Within HSE06, the (1 0 0) surface of Sr3Ga4 (space group Immm) (4.3 Å thick film) is found to have a computed band-gap energy of 0.00 eV. Within PBEsol+SOC, MnNiSn (space group F-43m) is found to have a N(E) within ~0.2 eV of EF of 0.640 states/eV per atom, a largest on-site spin moment of 3.422 Bohr magnetons and a maximum absolute m_orb over all atomic sites of 0.019 Bohr magnetons. When Sn (I41/amd) is measured, the mean surface energy is 0.673 J/m² (at melting point, in vacuum, zero creep). The (1 0 1) surface of bct tin (space group I4/mmm) (12.8 Å thick film) was studied in r2SCAN (remark: doubtful), where its specific surface energy equals 0.34 J/m2. The (1 0 1) surface of Rh2PdSi2 (space group P4/mbm) (10.3 Å thick film) was studied in r2SCAN+D3(BJ)-ATM (remark: doubtful: it includes the strain energy of another functional's geometry), where its specific surface energy equals 2.18 J/m2. H4MnSOCl2 (space group C2) was studied in rev-vdW-DF2, where its mean atomic volume equals 14.8 Å^3/atom. TiPdIn (space group P-62m) was studied in r2SCAN, where its mean atomic volume equals 17.3 Å^3/atom. The (1 0 0) surface of GaAlBAs3 (space group Imm2) (7.5 Å thick film) was studied in r2SCAN+D3(BJ), where its ionization energy equals 4.88 eV. W_Nb in LiSc2NbO6 (space group R3) (1-in-4 replacement) was studied in HSE06, where its computed largest Eg near the Fermi energy equals 3.615 eV, its computed ε(lowest unoccupied) − ε(highest occupied) equals 1.608 eV and its net μ_spin per cell equals 1 Bohr magnetons. Within PBEsol, the (0 0 1) surface of MoIr2 (space group I41/amd) (11.5 Å thick film) is found to have an E_vac − EF of 5.10 eV. Zr_Hf in SrHfIr2Al (space group I-4m2) (1-in-5 replacement) was studied in HSE06, where its substitution energy equals 0.05 eV. Within HSE06, Ir8Co (space group I4/mmm) is found to have a N(E) within ~0.2 eV of EF of 0.729 states/eV per atom. The (10-10) surface of Ru3CuAl2 (space group P-3m1) (7.3 Å film) was studied in PET-OMat-S (machine-learned potential), where its specific surface energy equals 2.02 J/m2. Within MACE-MPA-0 (machine-learned potential), a neutral La-on-Au antisite in LiLa2AuO2Te2 (space group P-4m2) (32-atom cell, from the pure elements) is found to have a defect formation energy of -1.61 eV. The (10-10) surface of BaRuV2O8 (space group P-3m1) (14.3 Å film) was studied in r2SCAN+D3(BJ)-ATM, where its N(E) within ~0.2 eV of EF equals 0.268 states/eV per atom, its spin polarization near the Fermi level equals 26.12 % and its largest on-site spin moment equals 1.403 Bohr magnetons. Within PET-MAD-S 1.6+D3(BJ) (machine-learned potential), LaY3Cu4S4Te4 (space group P1) is found to have an enthalpy of formation of -1.45 eV atom⁻¹. Within HSE06, the (0 1 0) surface of CsVCl6 (space group C2/m) (13.8 Å thick film) is found to have a computed smallest direct gap of 1.977 eV. The (11-20) surface of ordered InP0.8As0.2 (space group R-3m) (7.7 Å thick film) was studied in HISS (remark: doubtful), where its N(E) within ~0.2 eV of EF equals 0.202 states/eV per atom. A neutral Pt-on-Cu antisite (next to 3 Cu and 9 Pt) in Pt2Cu (space group P3m1) (36-atom cell) was studied in r2SCAN, where its average outward displacement of the defect's nearest neighbors equals 0.028 Å and its maximum displacement of a host atom from its unrelaxed position equals 0.034 Å. Within BLYP, V3SnGe5 (space group C2) is found to have a computed band-gap energy of 0.00 eV. V_N× (site 2 of 4) in Ga2Al3N4P (space group R3m) (30 atoms per supercell) was studied in LDA, where its N(E) within ~0.4 eV of EF equals 0.146 states/eV per atom. S_Br (11-fold site) in hexagonal bromide of Millon's base (1-in-8 replacement) was studied in HSE06, where its cell length a equals 6.671 Å, its unit cell dimension c equals 11.28 Å, its mean dopant–neighbour distance over the 11 closest atoms equals 3.548 Å and its volumetric strain based on volume per atom equals -0.212 %. LaPt3B (space group P4mm) was studied in PBEsol, where its compression modulus equals 186 GPa. Within HSE06, the (001) surface of K2CdGeSe4 (space group I-42m) (6.8 Å film) is found to have a nearest-neighbor distance averaged over all atoms of 2.600 Å, a vertical distance between the film's topmost and bottommost nuclei of 7.539 Å and a shortest interatomic distance of 2.277 Å. Within r2SCAN+D3(BJ), V_In× (next to 4 P) in In3GaP2Sb2 (space group R3m) (32-atom cell, chemical potentials of the pure elements) is found to have a defect formation energy of 4.00 eV.